Computed values

Calculations on the reaction O-H* + Ru(tmm)(CO)3 → O-Ru(CO)3(tmm·H)* (Ru(tmm)(CO)3 = tricarbonyl(trimethylenemethane)ruthenium) at a full inhibitor layer of benzoic acid (bound by PhCOOH + OH* → C7H5O2* + H2O; 3.4 per nm²), less one molecule per cell, on amorphous SiO2 with 4.1 OH per nm² (1.45 nm² cell, gas at 10 Pa) with transition-state theory on HSE06-D3(BJ)//r²SCAN+rVV10 (remark: not checked against measurements; one patch of a glass that a learned potential made; the slab has a lower form; with estimated vibrations) yield a log k (base 10, k in s⁻¹) for the surface reaction from the adsorbed state at 250 °C of -7.8.
With transition-state theory on optB88-vdW//r²SCAN+rVV10, we obtain for the reaction O-H* + HfCp(NMe2)3 → O-Hf(C5H5)(NMe2)2* + HNMe2 (HfCp(NMe2)3 = (cyclopentadienyl)tris(dimethylamido)hafnium) at a full inhibitor layer of octylphosphonic acid (bound by OctPO3H2 + OH* → PC8H17O3* + H* + H2O; 5.0 per nm²) on amorphous HfO2 with 6.7 OH per nm² (1.19 nm² cell, gas at 10 Pa) (remark: not checked against measurements; a structure isn't fully relaxed; from a constrained structure, not a true saddle; one patch of a glass that a learned potential made; the reference layer relaxed to a lower form; with estimated vibrations) a log k (base 10, k in s⁻¹) for the surface reaction from the adsorbed state at 250 °C of -170.7.
With transition-state theory on optB88-vdW//r²SCAN+rVV10, we obtain for the reaction [C4H9S]* + SiH2(NEt2)2 → NEt2* + [C4H9S]SiH2(NEt2) (SiH2(NEt2)2 = bis(diethylamino)silane) at a full inhibitor layer of butanethiol (bound by BuSH → C4H9S* + ½ H2; 5.7 per nm²) on bare Ru(0001) (1.57 nm² cell, gas at 10 Pa) (remark: not checked against measurements; from a constrained structure, not a true saddle; with estimated vibrations) a log k (base 10, k in s⁻¹) for the surface reaction from the adsorbed state at 250 °C of -60.2.
Calculations on the reaction Ru(C5H5)* + H2 → RuH* + CpH on amorphous Al₂O₃ (7.2 OH/nm²) after O-H* + RuCp2 → O-Ru(C₅H₅)* + CpH (in-plane cell area 1.11 nm², pressure of the gas 10 Pa) with transition-state theory on rev-vdW-DF2//r²SCAN+rVV10 (remark: not checked against measurements; a bond of the adsorbed molecule is much longer than in the gas; a lower path may exist; one patch of a glass that a learned potential made; the slab has a lower form; with estimated vibrations) yield a log k (base 10, k in s⁻¹) for the surface reaction from the adsorbed state at 250 °C of 1.2.
Calculations on the reaction [C6H6N]* + Ru(chd)(CO)3 → [C6H6N]Ru(chd)(CO)2* + CO (Ru(chd)(CO)3 = tricarbonyl(1,3-cyclohexadiene)ruthenium) at a full inhibitor layer of aniline (bound by aniline → C6H6N* + ½ H2; 4.5 per nm²) on bare TiN(100) (1.78 nm² cell, gas at 10 Pa) with transition-state theory on rev-vdW-DF2//r²SCAN+rVV10 (remark: not checked against measurements; from a constrained structure, not a true saddle; with estimated vibrations) yield a log k (base 10, k in s⁻¹) for the surface reaction from the adsorbed state at 250 °C of -36.8.
With transition-state theory on r²SCAN+rVV10, we obtain for the reaction HfCp(NMe2)3 → C11H22HfN3* + H* (by C-H scission; HfCp(NMe2)3 = (cyclopentadienyl)tris(dimethylamido)hafnium) at a full inhibitor layer of octylphosphonic acid (bound by OctPO3H2 → PC8H18O3* + ½ H2; 5.4 per nm²) on pristine W(110) (in-plane cell area 1.48 nm², pressure of the gas 10 Pa) (remark: not checked against measurements; a surface atom is drawn up, over an unknown barrier; from a constrained structure, not a true saddle; with estimated vibrations) a log k (base 10, k in s⁻¹) for the surface reaction from the adsorbed state at 250 °C of -102.5.